DFT results

Within r²SCAN+U, cubic ZnCoFe<sub>4</sub>O<sub>8</sub> in F-43m, cubic is found to have a G of 74 GPa and an E of 195 GPa. In the lab, Co0.5Zn0.5Fe2O4 (alloy, Fd-3m) shows a Young's modulus of 164 GPa (polycrystal, sintered, measured density 5.19 g/cm3).

tetragonal Nb<sub>16</sub>C in P4/mmm, tetragonal (no spin) was studied in r2SCAN, where its volume per atom equals 17.5 Å^3/atom.